Within HSE06@PBE, Sn3HfS8 (space group R-3m, No. 166) is found to have a calculated width of the largest electronic gap close to E_F of 1.547 eV and a calculated E_gap (HOMO-LUMO) of 1.547 eV.
Within r2SCAN, a Hf_Ta center (site 1 of 3) in Ta5Zr2C7 (space group P-1, No. 2) (1 in every 10 substituted) is found to have an energy of substitution of -0.99 eV.